Computed values

Cu14InGa in P4/mmm, neutral In-on-Cu antisite (site 1 of 5), 32-atom cell by r2SCAN meta-GGA => average outward relaxation of the first-neighbor shell around the defect 0.084 Å, maximum change in position of a host atom 0.097 Å
Al16P10SiAs5 in P1, near pair by r2SCAN meta-GGA (remark: doubtful) => pair interaction energy (negative = attractive) -0.539 eV
YSiTe3 in P-31m by v2-sregTM => calculated lowest direct band-gap energy E_dir 1.181 eV
FeCo2Pt5Ni2 in P4/mmm, (110) surface plane, 5.7 Å thick by r2SCAN meta-GGA => magnetic moment per atom 1.2 μB per atom
TiNbN2 in P2/m by TPSS => DOS near E_F (about ±0.4 eV) 0.436 states/eV per atom
ZrSSe in P63mc, neutral O interstitial, 24-atom cell, from the pure elements by HSE06+D3(BJ) (remark: doubtful: it includes the strain energy of another functional's geometry) => energy of formation -1.2 eV
Ba3FeN3 in P63/m, B_N defect, 1 of 12 replaced by HSE06 hybrid DFT (remark: doubtful: it includes the strain energy of another functional's geometry) => energy of substitution 2.5 eV
BaCaZn2Sn2 in Imm2 by DFT (PBEsol) => ΔE_f -0.5 eV/atom
Ta3Nb4 in I4/mmm, (110) surface plane, 11.6 Å thick by HSE06 hybrid DFT => calculated VBM–CBM gap 0.0 eV
tantalum disulphide in R-3m, W_Ta defect, 1 of 8 replaced by HSE06+D3(BJ) => DOS near E_F (about ±0.4 eV) 0.368 states/eV per atom
V5W11 in P4/mmm, neutral W-on-V antisite (site 2 of 3), 32-atom cell, W-rich by HSE06 hybrid DFT (remark: doubtful: it includes the strain energy of another functional's geometry) => energy of formation -0.2 eV
Ti8Ta in I4/mmm, (110) surface plane, 18.4 Å thick by vdW-DF-C09 => DOS near E_F (about ±0.2 eV) 1.826 states/eV per atom
YbAgIn2 in Cmcm by r2SCAN meta-GGA (remark: doubtful: two programs disagree under PBEsol) => DOS near E_F (about ±0.4 eV) 3.459 states/eV per atom
paratellurite (tellurium(IV) oxide), (100) surface plane, 9.7 Å thick by DFT (PBEsol) => electron affinity (EA) 3.0 eV
trimagnesium dinitride in Ia-3, Sr_Mg defect, 1 of 24 replaced by r2SCAN meta-GGA => cell parameter a 10.04 Å, average bond length at the dopant site (4 nearest neighbors) 2.417 Å, relative change in volume per atom 3.175 %
Na6CdGe2 in C2/m, (010) surface, 10.4 Å film by vdW-DF-cx => DOS near E_F (about ±0.2 eV) 0.207 states/eV per atom
Y8SiAs4S3 in R-3m, Ge substituting for As (site 1 of 2), 1 in 8 by DFT (PBEsol) => DOS near E_F (about ±0.4 eV) 0.234 states/eV per atom
Ba3Ca, (110) film, about 14 Å thick, with Eu for the outermost Ba by DFT (PBEsol) => mean nearest-neighbour distance 3.834 Å, thickness t measured between outermost atomic centres 9.600 Å, substituent–host nearest-neighbor distance in the film 3.764 Å
Ba2AgIn2 in C2/m, (010) surface, 5.2 Å film by DFT (PBEsol) => DOS near E_F (about ±0.2 eV) 0.854 states/eV per atom
Sr2IrN2 in I4/mmm, (001) surface plane, 12.4 Å thick by DFT (PBEsol) => DOS near E_F (about ±0.2 eV) 0.679 states/eV per atom
Cu3Au-type Pt3In, Bi_Pt defect, x_Bi = 16.7% by DFT (PBEsol) (remark: doubtful: this method may have relaxed the cell to another structure than the given one) => DOS near E_F (about ±0.4 eV) 0.485 states/eV per atom
wolframite-type ScNbO4 in P2/c, Na substituting for Nb, 1 in 4 by HSE06 hybrid DFT => cell parameter a 4.751 Å, lattice parameter b 5.867 Å, lattice constant c 5.237 Å, average bond length at the dopant site (6 nearest neighbors) 2.306 Å, relative change in volume per atom 5.264 %
Hg3ZnSeTe3 in R3m, Sb_Te defect (next to 4 Hg), 1 of 12 replaced by HSE06 hybrid DFT (remark: doubtful) => total magnetic moment per cell 0.000 μB, highest spin magnetic moment among all atomic sites 0.000 μB
Pt3Au2Cu4 in C2/m by DFT (PBEsol) (remark: without LO-TO splitting) => ω_max(Γ) 215 1/cm
argentous fluoride in P63/mmc, (10-10) surface plane, 7.9 Å thick by DFT-LDA => calculated VBM–CBM gap 0.0 eV [lab value: bulk AgF (phase not stated): band gap = 2.8 eV (single crystal, indirect)]
Pt6AuIn in P4/mmm, Ga_Pt defect (next to 4 Au and 8 Pt), 1 of 24 replaced by DFT (PBEsol) => energy of substitution -1.0 eV
Tl4Cr2F2I5Cl in C2/m by SevenNet-l3i5 (machine-learned potential) => cell volume per atom 32 Å3/atom
Ca2Ir5B4 in Fmmm by HSE06 hybrid DFT => DOS near E_F (about ±0.4 eV) 0.247 states/eV per atom
Cs2LiMnH6 in P-3, neutral H_i defect, supercell of 30 atoms by r2SCAN meta-GGA (remark: doubtful: the result may have an error that comes from the set-up or the analysis) => maximum change in position of a host atom 1.157 Å
MnCo3 in P-6m2, (11-20) surface plane, 6.1 Å thick by HSE06 hybrid DFT (remark: doubtful: it includes the strain energy of another functional's geometry) => surface energy 0.2 J/m²
CdAl4Sb4S in R3m by r2SCAN meta-GGA => directional harmonic mean hole mass ⟨1/m_h*⟩⁻¹ 0.230 m₀
YNbSi in I4/mmm, (100) surface plane, 7.9 Å thick by DFT (PBEsol) => DOS near E_F (about ±0.2 eV) 1.151 states/eV per atom